First-principles data

AlCu2InO4 in #164, V_{In}⁰, 32-atom cell, from the pure elements by DFT-PBE (remark: doubtful: it includes the strain energy of another functional's geometry) → defect formation energy 4.64 eV
Cs2FI in #127 by DFT-PBEsol → energy of formation -2.13 eV/atom
Li2O3Ti(010) surface in #15, 4.3 Å film by revPBE (remark: doubtful: it includes the strain energy of another functional's geometry) → surface energy 1.95 J/m2
Mg2ZnCd3O6 in Cm by DFT-PBEsol → mean electron mass 0.16 m_e
WMoS2Se2 in Pm, sheet, 1 layer by DFT-PBE → electron affinity 3.87 eV
LiCl in P63mc, (10-10) surface, 10.2 Å film by DFT-PBE → mean distance to the nearest neighbour 2.324 Å, distance between the film's outermost nuclei 8.085 Å, shortest distance between two atoms 2.259 Å
ThGeTe in I4/mmm, (100) surface, 4.2 Å film by r²SCAN+SOC (remark: doubtful) → density of states within about 0.2 eV of the Fermi level 0.735 states/eV per atom
BaSn5 in #191 by optB88-vdW (remark: doubtful) → density of states within about 0.4 eV of the Fermi level 0.432 states/eV per atom
Al2GaInO6 in #146, Si_{Ga}, 1 in 4 by DFT-PBEsol → substitution energy -0.19 eV
Ge3Si in #156 by revPBE (remark: doubtful: the gap is so narrow that the bands may be crossed or inverted) → calculated smallest direct gap 0.060 eV
MgN6Si3Zn2 in #8 by PET-OMat-S+D3(BJ) (machine-learned potential) → shear modulus (Hill average) 89.64 GPa, Young's modulus (Hill average) 228.1 GPa, highest zone-centre vibration of the computed cell 1018 cm⁻¹, energy of mixing from ZnSiN2 and MgSiN2 in the R3m structure -9.585 meV/atom
Mo3Se3Te5Ti in #156, As_{Se} (site 3 of 3), 1 in 9 by rev-vdW-DF2 → substitution energy 1.15 eV
O4TaTi(010) surface in #65, 13.6 Å film by DFT-PBE → work function 4.34 eV
HfO4Zr(100) surface in #59, 7.2 Å film by DFT-PBE → mean distance to the nearest neighbour 2.023 Å, distance between the film's outermost nuclei 5.735 Å, shortest distance between two atoms 2.006 Å
AlAsGaN in #8 by PET-OMAD-S (machine-learned potential) → energy of formation -0.55 eV/atom
PdSe(11-20) surface in #194, 7.6 Å film by DFT-r2SCAN → calculated band gap 0.00 eV; vs observed: bulk PdSe (P42/m): band gap 0.2 eV (thermal gap)